{"formula": "Zr8O3N2", "sg": "C2/m, monoclinic", "case": "(101)-oriented surface", "xc": "r2SCAN meta-GGA", "work function [eV]": 3.42}
{"formula": "Ni2PtSi6", "sg": "Immm", "case": "(121) surface, no spin", "xc": "DFT-LDA", "work function [eV]": 5.10}
{"formula": "Lu2InSi2", "sg": "P4/mbm, tetragonal", "case": "(100)-oriented surface", "xc": "r2SCAN meta-GGA", "work function [eV]": 4.00}
{"formula": "V6ReFe", "sg": "I4/mmm", "case": "(100) surface", "xc": "r2SCAN meta-GGA", "work function [eV]": 4.68}
{"formula": "Ni2Pd4Cu3In3", "sg": "I4/mmm, tetragonal", "case": "(116)-oriented surface, NSP calculation", "xc": "r2SCAN meta-GGA", "work function [eV]": 4.64}
{"formula": "YRh3", "sg": "P6_3/mmc, hexagonal", "case": "(10-10)-oriented surface", "xc": "r2SCAN meta-GGA", "work function [eV]": 3.66}
{"formula": "Pt3B", "sg": "P6_322, hexagonal", "case": "(11-20)-oriented surface", "xc": "r2SCAN meta-GGA", "work function [eV]": 5.54}
{"formula": "Ca2Pd6Si", "sg": "R-3m, rhombohedral", "case": "(10-14)-oriented surface", "xc": "r2SCAN meta-GGA", "work function [eV]": 4.11}
{"formula": "MoFeSi", "sg": "F-43m", "case": "(100) surface, no spin", "xc": "r2SCAN meta-GGA", "work function [eV]": 4.01}
{"formula": "MnTa3S6", "sg": "P6_322, hexagonal", "case": "(0001)-oriented surface", "xc": "r²SCAN+rVV10", "work function [eV]": 3.92}
{"formula": "MnP-type WP", "sg": "Pnma", "case": "(210) surface", "xc": "r2SCAN meta-GGA", "work function [eV]": 4.52}
{"formula": "Pt4Cu", "sg": "I4/m, tetragonal", "case": "(100)-oriented surface", "xc": "r2SCAN meta-GGA", "work function [eV]": 5.32}
{"formula": "A15 Mo3Al", "sg": "Pm-3n", "case": "(310) surface", "xc": "GGA-PBEsol", "work function [eV]": 4.41}
{"formula": "LiCuAl2", "sg": "Fm-3m, cubic", "case": "(100)-oriented surface", "xc": "r2SCAN meta-GGA", "work function [eV]": 3.46}
{"formula": "ScNiGa5", "sg": "P4/mmm", "case": "(113) surface, no spin", "xc": "r2SCAN meta-GGA", "work function [eV]": 4.20}
{"formula": "YCo4B", "sg": "P6/mmm", "case": "(10-11) surface", "xc": "r2SCAN meta-GGA", "work function [eV]": 3.77}
{"formula": "Co2AlB2", "sg": "Cmmm", "case": "(041) surface", "xc": "r2SCAN meta-GGA", "work function [eV]": 4.90}
{"formula": "Fe2GeAs", "sg": "P2_1/c, monoclinic", "case": "(11-1)-oriented surface", "xc": "r2SCAN meta-GGA", "work function [eV]": 4.83}
{"formula": "NiAs-type PtBi", "case": "(11-20)-oriented surface", "xc": "r2SCAN meta-GGA", "work function [eV]": 4.36}
{"formula": "ScGe2VSe6", "sg": "F222", "case": "(102) surface", "xc": "r²SCAN+rVV10", "work function [eV]": 5.19}
{"formula": "Mo3Ni20B6", "sg": "Fm-3m, cubic", "case": "(111)-oriented surface, NSP calculation", "xc": "r2SCAN meta-GGA", "work function [eV]": 4.99}
{"formula": "Ti4C3Sb2", "sg": "P-3m1", "case": "(0001) surface", "xc": "r2SCAN meta-GGA", "work function [eV]": 4.59}
{"formula": "Co2GeAs3", "sg": "P21", "case": "(100) surface", "xc": "r2SCAN meta-GGA", "work function [eV]": 4.82}
{"formula": "IrSiAs", "sg": "Pmn21", "case": "(110) surface", "xc": "r2SCAN meta-GGA", "work function [eV]": 5.03}
{"formula": "V3GaC2", "sg": "P6_3/mmc, hexagonal", "case": "(10-10)-oriented surface", "xc": "r2SCAN meta-GGA", "work function [eV]": 4.25}
{"formula": "YFe2Si2", "sg": "I4/mmm, tetragonal", "case": "(116)-oriented surface", "xc": "r2SCAN meta-GGA", "work function [eV]": 3.99}
{"formula": "Nb3Si5As", "sg": "C2", "case": "(201) surface", "xc": "r²SCAN+rVV10", "work function [eV]": 4.41}
{"formula": "alpha-RhBi2", "case": "(11-1)-oriented surface", "xc": "r²SCAN+rVV10", "work function [eV]": 4.07}
{"formula": "CaSnAs2", "sg": "R-3m, rhombohedral", "case": "(10-11)-oriented surface", "xc": "r²SCAN+rVV10", "work function [eV]": 3.53}
{"formula": "Hf3Zr9O4", "sg": "R32, rhombohedral", "case": "(10-14)-oriented surface", "xc": "r2SCAN meta-GGA", "work function [eV]": 3.43}
{"formula": "CrV2O5", "sg": "Cmcm, orthorhombic", "case": "(023)-oriented surface", "xc": "r2SCAN meta-GGA", "work function [eV]": 4.38}
{"formula": "CoPd", "sg": "Cmcm, orthorhombic", "case": "(041)-oriented surface", "xc": "RPBE", "work function [eV]": 4.61}